## calcium magnesium orthosilicate olivine, 600 K
r2SCAN meta-GGA results
cubic forces at classical thermal displacements percent of harmonic: 20
four phonon percent of heat carrying phonons scattering: 10
tunnelling percent of conductivity: 18